With rev-vdW-DF2, we obtain for CB$_{4}$Cl$_{6}$O [#160] (sheared by +3% between the [0001] and [11-20] axes) an energy relative to the unstrained cell of 0.241 meV/atom and a shear stress of 0.119 GPa.

With PBEsol, we obtain for BaFe$_{4}$O$_{7}$ (barium iron oxide) [#176] (+2.25% [1-100] uniaxial strain, lateral dimensions fixed) (remark: not the ground state; doubtful) an energy relative to the unstrained cell of 4.011 meV/atom and a uniaxial stress, positive in tension of 4.665 GPa.

With EAM (force field), we obtain for Ta$_{2}$Co intermetallic [#140] (+1.6% [001] uniaxial strain, lateral dimensions fixed) an energy relative to the unstrained cell of 2.357 meV/atom and a uniaxial stress, positive in tension of 2.937 GPa.

Calculations on wurtzite AlN [P63mc] (+3% shear strain between [1-100] and [11-20]) with MEAM (force field) yield an energy relative to the unstrained cell of 1.702 meV/atom and a shear stress of 1.587 GPa.

With PET-OMat-S (machine-learned potential), we obtain for U$_{2}$RuGa$_{8}$ intermetallic [#123] (+2.4% [001] uniaxial strain, lateral dimensions fixed) (remark: not the ground state) an energy relative to the unstrained cell of 4.956 meV/atom and a uniaxial stress, positive in tension of 3.347 GPa.

Calculations on RhBiSe (rhodium bismuth selenide) [#198] ((111) biaxial strain, ε$_{∥}$ = +3%, ε$_{⊥}$ = 0) with PBEsol (remark: doubtful: two programs disagree under PBEsol) yield an energy relative to the unstrained cell of 28.33 meV/atom.

With EAM (force field), we obtain for W$_{2}$CoAl$_{3}$ intermetallic [#166] (+1.5% (0001) biaxial strain) (remark: doubtful: it relaxed to a cell whose proportions differ from the given one's by over 8%) an energy relative to the unstrained cell of 5.443 meV/atom and a mean in-plane stress, positive in tension of 3.742 GPa.

Calculations on TaRhAu intermetallic [#107] (-3.6% (001) biaxial strain) with PET-OMat-S (machine-learned potential) yield an energy relative to the unstrained cell of 47.21 meV/atom and a mean in-plane stress, positive in tension of -12.29 GPa.

Calculations on Co$_{2}$ZrSi$_{2}$ (cobalt zirconium silicide) [#139] (-1.5% (100) biaxial strain) with MACE-MPA-0 (machine-learned potential) yield an energy relative to the unstrained cell of 7.664 meV/atom and a mean in-plane stress, positive in tension of -6.197 GPa.

Calculations on TiIrCu$_{4}$ intermetallic [#216] (+2.4% (001) biaxial strain) with r2SCAN (remark: doubtful) yield an energy relative to the unstrained cell of 14.16 meV/atom.

Calculations on thortveitite-type In$_{2}$Si$_{2}$O$_{7}$ ((010) biaxial strain, ε$_{∥}$ = -4.5%, ε$_{⊥}$ = 0) with MACE-MPA-0 (machine-learned potential) yield an energy relative to the unstrained cell of 59.40 meV/atom and a mean in-plane stress, positive in tension of -18.88 GPa.

With AM05, we obtain for BaSrAgBi intermetallic [#216] (-1% (111) biaxial strain) an energy relative to the unstrained cell of 1.426 meV/atom and a mean in-plane stress, positive in tension of -0.658 GPa.

Calculations on V5Ru3 [P4/mmm] (+2.25% biaxial strain in the (001) plane, other dimensions held) with PET-OMat-S (machine-learned potential) yield an energy relative to the unstrained cell of 21.00 meV/atom and a mean in-plane stress, positive in tension of 10.59 GPa.

Calculations on MgCdSSe [R3m] (-1.5% uniaxial strain along [0001]) with r2SCAN yield an energy relative to the unstrained cell of 1.214 meV/atom and a uniaxial stress, positive in tension of -0.999 GPa.

Calculations on CrSi [P213] (-1.5% biaxial strain in the (111) plane) with PET-OMAD-S (machine-learned potential) yield an energy relative to the unstrained cell of 6.978 meV/atom and a mean in-plane stress, positive in tension of -6.535 GPa.

Calculations on MnPt$_{7}$Si$_{2}$ (manganese platinum silicide) [#139] (uniaxial strain ε = -3% along [001]) with PET-OMat-S (machine-learned potential) yield an energy relative to the unstrained cell of 8.422 meV/atom and a uniaxial stress, positive in tension of -5.843 GPa.

With LDA, we obtain for ordered Ga$_{0.8}$Al$_{0.2}$Sb [#8] (+0.8% (11-20) biaxial strain) an energy relative to the unstrained cell of 1.353 meV/atom and a mean in-plane stress, positive in tension of 0.952 GPa.

Calculations on La$_{2}$YScO$_{6}$ (lanthanum yttrium scandium oxide) [#14] (-0.8% (001) biaxial strain) with MACE-MPA-0+D3(BJ) (machine-learned potential) yield an energy relative to the unstrained cell of 1.503 meV/atom and a mean in-plane stress, positive in tension of -2.128 GPa.

With LDA, we obtain for ordered Ge$_{0.75}$Si$_{0.25}$ [#11] (+1% (001) biaxial strain) an energy relative to the unstrained cell of 2.403 meV/atom and a mean in-plane stress, positive in tension of 1.796 GPa.

Calculations on Hg$_{3}$S$_{2}$Se [#186] (+1% (0001) biaxial strain) with LDA yield an energy relative to the unstrained cell of 1.296 meV/atom and a mean in-plane stress, positive in tension of 0.816 GPa.

With MEAM (force field), we obtain for Co$_{3}$Ni$_{4}$ intermetallic [#146] (sheared by +3% between the [1-100] and [0001] axes) an energy relative to the unstrained cell of 2.493 meV/atom and a shear stress of 2.433 GPa.

With SevenNet-l3i5 (machine-learned potential), we obtain for Ta$_{5}$Mn intermetallic [#65] ((001) biaxial strain, ε$_{∥}$ = -4.5%, ε$_{⊥}$ = 0) an energy relative to the unstrained cell of 103.0 meV/atom and a mean in-plane stress, positive in tension of -23.18 GPa.

With MACE-MPA-0 (machine-learned potential), we obtain for Sc3C2Ge [P63/mmc] (-2.25% biaxial strain in the (11-20) plane) an energy relative to the unstrained cell of 11.30 meV/atom and a mean in-plane stress, positive in tension of -5.344 GPa.

Calculations on V$_{3}$As$_{2}$ (vanadium arsenide) [#83] (-4.5% (110) biaxial strain) with CHGNet 0.3.0 (machine-learned potential) yield an energy relative to the unstrained cell of 16.62 meV/atom and a mean in-plane stress, positive in tension of -4.329 GPa.